Calculated properties

- rhombohedral Li4CuAt5 (R3m): hybrid DFT (HSE06) calculated energy band gap 2.47 eV